First-principles data

formula; space group; case; theory; remark; ΔE_sub [eV]
YCo4Al intermetallic; P-6m2; nickel substitutional on cobalt (6-fold site), site fraction 1/24; r2SCAN+rVV10; -; 0.0
PdAg3 intermetallic; P63/mmc; lithium substitutional on silver, site fraction 1/18; r²SCAN; -; -0.6
Ca2Zn3InGa4 intermetallic; C222; sodium substitutional on calcium, site fraction 1/6; MACE-MPA-0 (machine-learned potential); -; 1.3
Ti2AlN; P63/mmc; Na substituting for Ti, 1 in 16; optB86b-vdW; doubtful: it includes the strain energy of another functional's geometry; 3.4
hcp Y; -; tantalum on a lattice site, site fraction 1/36; GGA-PBEsol; -; 1.5
lead tin sulfide (PbSnS2); P-1; gold substitutional on tin, site fraction 1/8; mBEEF; doubtful: it includes the strain energy of another functional's geometry; 0.5
hafnium silicide (Hf5Si3); P-31m; lanthanum substitutional on hafnium (15-fold site), site fraction 1/30; MACE-MPA-0 (machine-learned potential); -; 1.4
Ba2LaTaO6; R-3; Fe substituting for Ta, 1 in 4; r2SCAN+rVV10; doubtful: it includes the strain energy of another functional's geometry; 7.2
Au3Ag2Sn2; C2/m; In substituting for Ag, 1 in 8; GGA-PBEsol; -; -0.2
indium bismuth telluride (InBiTe2); R3m; mercury substitutional on indium, site fraction 1/7; MACE-MPA-0 (machine-learned potential); -; 0.4
As2SiTi3Zr3; P31m; bismuth substitutional on arsenic, site fraction 1/6; LDA; doubtful: it includes the strain energy of another functional's geometry; 2.4
Cu3Au-type InPt3; -; rhodium substitutional on indium, site fraction 1/8; optB88-vdW; doubtful: it includes the strain energy of another functional's geometry; 1.8
beta-K2SO4-type Ba2O4Si; -; rubidium substitutional on barium (7-fold site), site fraction 1/8; HSE; doubtful: it includes the strain energy of another functional's geometry; 5.5
D019 WIr3; P63/mmc; Ti substituting for Ir, 1 in 18; r2SCAN+D3(BJ)-ATM; -; -0.5
V7Al intermetallic; R-3m; zinc substitutional on aluminum, site fraction 1/4; vdW-DF2; doubtful: it includes the strain energy of another functional's geometry; 0.9
Pd2AuAl; P4/mmm; Cd substituting for Pd, 1 in 16; HSE; doubtful: it includes the strain energy of another functional's geometry; 1.4